Computed values

[r²SCAN ΔSCF on HSE06 geometries] HfO2/SiO2 on strained Si0.75Ge0.25(001) lattice-matched in plane to Si, mean line of the regular Hf atoms inside the amorphous HfO2 in a stack (remark: one small model of the interface; the alloy is an ordered stand-in): Hf 4f core-electron binding energy shift (ΔCEBE) from gas-phase HfF4 (vacuum-level reference) to the solid (Si0.75Ge0.25 VBM reference) = -7.76 eV
[PBEsol ΔSCF on r²SCAN geometries] orthorhombic Hf0.5Zr0.5O2 between TiN(111) electrodes with 5.6 more O per nm², Hf atom (bonded to 6 O at 1.91 to 2.25 Å and 1 Cl at 2.42 Å; bonded to the added Cl; 3.0 Å into the orthorhombic Hf0.5Zr0.5O2 from the electrode's outer plane that the polarization points towards) at Cl on O's site (1.5 Å into the orthorhombic Hf0.5Zr0.5O2 from the electrode's outer plane that the polarization points towards) in a stack (remark: atoms' shifts narrowly missed their lab check; one small model of the interface; the oxide has a head-to-head domain wall; a final state screened by an electron from the metal, up to 1 eV under the poorly screened one; the oxide's binding energies are probably too high): EB^F(Hf 4f, solid) − EB^V(Hf 4f, HfF4 gas) = -8.26 eV
[LAK ΔSCF on r²SCAN geometries] metal-insulator-metal stack (monoclinic HfO2(001), Ti3AlC(001) electrodes), Hf atom (bonded to 1 N at 2.06 Å and 5 O at 2.09 to 2.41 Å; bonded to the added N; 2.9 Å into the monoclinic HfO2(001) from the electrode's outer plane) at N on O's site (1.7 Å into the monoclinic HfO2(001) from the electrode's outer plane) in a stack (remark: atoms' shifts narrowly missed their lab check; one small model of the interface; atoms move off their sites; the stack's own moments are left out; a final state screened by an electron from the metal, up to 1 eV under the poorly screened one; the oxide's binding energies are probably too high): EB^F(Hf 4f, solid) − EB^V(Hf 4f, HfF4 gas) = -8.83 eV
[PBEsol ΔSCF on r²SCAN geometries] monoclinic HfO2(010) sandwiched between Mo(110) electrodes with 5.6 additional O atoms/nm², Hf atom (bonded to 6 O at 2.05 to 2.26 Å and 1 N at 2.09 Å; bonded to the added N; 3.2 Å into the monoclinic HfO2(010) from the electrode's outer plane) at N on O's site (1.7 Å into the monoclinic HfO2(010) from the electrode's outer plane) in a stack (remark: atoms' shifts narrowly missed their lab check; one small model of the interface; the oxide's binding energies are probably too high): EB^F(Hf 4f, solid) − EB^V(Hf 4f, HfF4 gas) = -9.12 eV